Within harmonic transition-state theory on rev-vdW-DF2, surface decomposition of NiI2* to NiI* + I* on the Al termination of Ni2Al3(10-11) (remark: this method missed its lab check on barriers) is found to have a log10 k_fwd (s⁻¹) at 200 °C of 11.5, a log10 k_fwd (s⁻¹) at 300 °C of 11.6, a log10 k_fwd (s⁻¹) at 400 °C of 11.7 and a base-10 logarithm of the per-site reverse rate constant in s⁻¹ at 300 °C and unit coverages of 10.9. MoOCl4(ads) → MoCl4(ads) + O(ads) on Mo3Si(110) (Si termination, Mo precoverage 17.7 nm⁻²) (1.35 nm² cell) was studied in harmonic transition-state theory on r2SCAN+rVV10//rev-vdW-DF2 (remark: the same calculation in rev-vdW-DF2 missed its lab check on clean surfaces' barriers; an adsorbed state may be short-lived; it may split as it lands; the saddle has no imaginary mode on a rigid slab; may be too fast, as any rise to the separated fragments isn't counted; a reactant or product has no intact minimum), where its log10 k_fwd (s⁻¹) at 200 °C equals 10.2, its log10 k_fwd (s⁻¹) at 300 °C equals 10.6 and its log10 k_fwd (s⁻¹) at 400 °C equals 10.9. loss of NO from adsorbed Co(CO)3(NO), giving Co(CO)3* and NO*, on Si-terminated CoSi2(111) already carrying 5.4 CH3 per nm² (1.12 nm² cell) was studied in harmonic transition-state theory on rev-vdW-DF2 (remark: this method missed its lab check on clean surfaces' barriers; the surface itself rearranges; may be too fast, as any rise to the separated fragments isn't counted), where its log10 k_fwd (s⁻¹) at 200 °C equals 8.7, its log10 k_fwd (s⁻¹) at 300 °C equals 9.4 and its log10 k_fwd (s⁻¹) at 400 °C equals 9.9. the reaction Al(hfac)Cl2* → Al(hfac)Cl* + Cl* on Al/Cu-terminated θ-CuAl2(101) (hfac: hexafluoroacetylacetonate) was studied in harmonic transition-state theory on rev-vdW-DF2 (remark: this method missed its lab check on barriers; the surface itself rearranges; an earlier saddle may be higher), where its log10 k_fwd (s⁻¹) at 200 °C equals 10.0, its log10 k_fwd (s⁻¹) at 300 °C equals 10.5 and its log10 k_fwd (s⁻¹) at 400 °C equals 10.8. the reaction RuCl(a) → Ru(a) + Cl(a) on RuAl(110) with a mixed Al/Ru termination was studied in harmonic transition-state theory on RPBE//rev-vdW-DF2, where its log10 k_fwd (s⁻¹) at 200 °C equals 4.3, its log10 k_fwd (s⁻¹) at 300 °C equals 5.7, its log10 k_fwd (s⁻¹) at 400 °C equals 6.7 and its base-10 logarithm of the per-site reverse rate constant in s⁻¹ at 300 °C and unit coverages equals 10.8. Within harmonic transition-state theory on RPBE//rev-vdW-DF2, ZrCpCl3* + AlCl3* → ZrCpCl2* + AlCl4* over the Al-terminated D0₂₃-ZrAl3(110) slab (remark: further bonds break past the saddle) is found to have a log10 k_fwd (s⁻¹ per site, unit coverages) at 200 °C of 4.1, a log10 k_fwd (s⁻¹ per site, unit coverages) at 300 °C of 5.5, a log10 k_fwd (s⁻¹ per site, unit coverages) at 400 °C of 6.4 and a base-10 logarithm of the per-site reverse rate constant in s⁻¹ at 300 °C and unit coverages of 4.8. Within harmonic transition-state theory on r2SCAN+rVV10//rev-vdW-DF2, SiH3N(CH3)2* → N(CH3)2* + SiH3* over NiSi(111) terminated by Ni and Si, iPr-amd precoverage 1.3 nm⁻² (1.54 nm² cell, iPr-amd: N,N'-diisopropylacetamidinate) (remark: the same calculation in rev-vdW-DF2 missed its lab check on clean surfaces' barriers; an adsorbed state may be short-lived; only an estimate, as no saddle converged; may be too fast, as any rise to the separated fragments isn't counted) is found to have a log10 k_fwd (s⁻¹) at 200 °C of 12.3, a log10 k_fwd (s⁻¹) at 300 °C of 12.4 and a log10 k_fwd (s⁻¹) at 400 °C of 12.5. Within harmonic transition-state theory on optB88-vdW//rev-vdW-DF2, RuOF4* → RuF4* + O* on Ru(0001) precovered with 11.8 F/nm² (1.02 nm² cell) (remark: the same calculation in rev-vdW-DF2 missed its lab check on clean surfaces' barriers; may be too fast, as any rise to the separated fragments isn't counted) is found to have a log10 k_fwd (s⁻¹) at 200 °C of -3.7, a log10 k_fwd (s⁻¹) at 300 °C of -1.3, a log10 k_fwd (s⁻¹) at 400 °C of 0.3 and a log10 of the reactive sticking probability at 300 °C, assuming no blocking by the layer of -14.4. the reaction MoCp(CO)2(NO)* → MoCp(CO)(NO)* + CO* on Mo(110) precovered with 9.1 CO per nm² (1.75 nm² cell) was studied in harmonic transition-state theory on optB88-vdW//rev-vdW-DF2 (remark: the same calculation in rev-vdW-DF2 missed its lab check on clean surfaces' barriers; an adsorbed state may be short-lived; the barrier may be too high, as the path starts above the reactants' lowest state; may be too fast, as any rise to the separated fragments isn't counted), where its log10 k_fwd (s⁻¹) at 200 °C equals -3.3, its log10 k_fwd (s⁻¹) at 300 °C equals -0.3 and its log10 k_fwd (s⁻¹) at 400 °C equals 1.8. Within harmonic transition-state theory on rev-vdW-DF2, the reaction SiH3CH3* → CH3* + SiH3* on Si-terminated tetragonal MoSi2(112) precovered with 2.4 (CH3)3CN per nm² (1.65 nm² cell) (remark: this method missed its lab check on clean surfaces' barriers; a structure isn't fully relaxed; the barrier may be too low, as DFT didn't follow the whole path) is found to have a log10 k_fwd (s⁻¹) at 200 °C of -6.5, a log10 k_fwd (s⁻¹) at 300 °C of -3.2, a log10 k_fwd (s⁻¹) at 400 °C of -0.8, a base-10 logarithm of the per-site reverse rate constant in s⁻¹ at 300 °C and unit coverages of -4.4 and a log10 of the reactive sticking probability at 300 °C, assuming no blocking by the layer of -15.7. the reaction Al(N(CH3)2)2(iPr-amd)* → Al(N(CH3)2)2* + iPr-amd* on Al-terminated NiAl(100) (iPr-amd: N,N'-diisopropylacetamidinate) was studied in harmonic transition-state theory on optB88-vdW//rev-vdW-DF2 (remark: the same calculation in rev-vdW-DF2 missed its lab check on barriers), where its log10 k_fwd (s⁻¹) at 200 °C equals 5.4, its log10 k_fwd (s⁻¹) at 300 °C equals 6.8, its log10 k_fwd (s⁻¹) at 400 °C equals 7.8, its base-10 logarithm of the per-site reverse rate constant in s⁻¹ at 300 °C and unit coverages equals -2.2 and its log10 of the fraction of gas-phase collisions with the surface that lead to reaction at 300 °C equals 0.0. the reaction Cu(CH3C(O)CHC(CH2)O)(P(CH3)3)* → Cu(P(CH3)3)* + CH3C(O)CHC(CH2)O* on Al/Cu-terminated η2-CuAl(001) (axes b < c < a) was studied in harmonic transition-state theory on optB88-vdW//rev-vdW-DF2 (remark: the same calculation in rev-vdW-DF2 missed its lab check on barriers; a bond is so stretched that an adsorbate may be little more than its pieces), where its log10 k_fwd (s⁻¹) at 200 °C equals 11.0, its log10 k_fwd (s⁻¹) at 300 °C equals 11.3 and its log10 k_fwd (s⁻¹) at 400 °C equals 11.4. Within harmonic transition-state theory on optB88-vdW//rev-vdW-DF2, the reaction Ir(hfac)(CO)2* → Ir(CO)2* + hfac* on Ir(211) precovered with 2.2 B per nm² (1.82 nm² cell, hfac: hexafluoroacetylacetonate) (remark: the same calculation in rev-vdW-DF2 missed its lab check on clean surfaces' barriers; DFT didn't follow the whole path; may be too fast, as any rise to the separated fragments isn't counted) is found to have a log10 k_fwd (s⁻¹) at 200 °C of 3.8, a log10 k_fwd (s⁻¹) at 300 °C of 5.4, a log10 k_fwd (s⁻¹) at 400 °C of 6.6 and a log10 of the fraction of gas-phase collisions with the surface that lead to reaction at 300 °C of 0.0. Within harmonic transition-state theory on RPBE//rev-vdW-DF2, the SiH3CH3* → SiH2CH3* + H* step on a RhSi(011) surface (MnP type, b < a < c) terminated by Si and precovered with 12.6 Si atoms per nm² (1.58 nm² cell) (remark: the search may have missed a lower arrangement of the layer; the reactant is unbound in this method, so this means little) is found to have a log10 k_fwd (s⁻¹) at 200 °C of 4.9, a log10 k_fwd (s⁻¹) at 300 °C of 6.0 and a log10 k_fwd (s⁻¹) at 400 °C of 6.9. Within harmonic transition-state theory on r2SCAN+rVV10//rev-vdW-DF2, breakdown of Rh(CH2CHCH2)3* into Rh(CH2CHCH2)2* and CH2CHCH2* on an Rh(111) surface carrying a preadsorbed I layer of 3.8 atoms per nm² (1.57 nm² cell) (remark: the same calculation in rev-vdW-DF2 missed its lab check on clean surfaces' barriers; only an estimate, as no saddle converged; the slab's lower magnetic state isn't used) is found to have a log10 k_fwd (s⁻¹) at 200 °C of 11.2, a log10 k_fwd (s⁻¹) at 300 °C of 11.5, a log10 k_fwd (s⁻¹) at 400 °C of 11.7 and a base-10 logarithm of the per-site reverse rate constant in s⁻¹ at 300 °C and unit coverages of -6.7. the reaction Ta((CH3)3CN)(N(CH3)2)2(NH2)* → Ta((CH3)3CN)(N(CH3)2)2* + NH2* on N-terminated ε-TaN(10-11) was studied in harmonic transition-state theory on RPBE//rev-vdW-DF2 (remark: the barrier may be far too high, as the path may not begin at the reactant's lowest pose), where its log10 k_fwd (s⁻¹) at 200 °C equals 2.5, its log10 k_fwd (s⁻¹) at 300 °C equals 4.5, its log10 k_fwd (s⁻¹) at 400 °C equals 5.9 and its base-10 logarithm of the per-site reverse rate constant in s⁻¹ at 300 °C and unit coverages equals -6.0.